PBE run on CSi3 [Fmm2] finished: density of states within about 0.2 eV of the Fermi level = 0.257 states/eV per atom, mean Fermi velocity = 6.062 10⁵ m/s
r2SCAN run on WMoS2Te2, sheet, +2% biaxial strain in its plane finished: electron effective mass = 0.40 electron masses
r2SCAN run on scheelite-type AgTcO₄, uniaxially strained by +1% along [001] finished: calculated smallest direct gap = 1.907 eV
r2SCAN run on Li₂PdH₄ [I4/mmm], (001) in-plane biaxial strain of +1.5% finished: energy relative to the unstrained cell = 0.675 meV/atom, mean in-plane stress, positive in tension = 1.353 GPa
r2SCAN run on Sn₄Si₄C₅Ge₃ [P3m1] finished: density of states within about 0.4 eV of the Fermi level = 0.171 states/eV per atom
HSE06 run on 2H-Si₀.₅Ge₀.₅, -2.25% [1-100] uniaxial strain, lateral dimensions fixed finished: calculated smallest direct gap = 1.209 eV
PBEsol run on SnCSi2O8 [Imm2] (remark: doubtful) finished: hole mass (harmonic mean over directions) = 1.680 m_e
HSE06 run on Ge₂SiC [P-6m2], pressure: 6 GPa finished: calculated band gap = 0.0 eV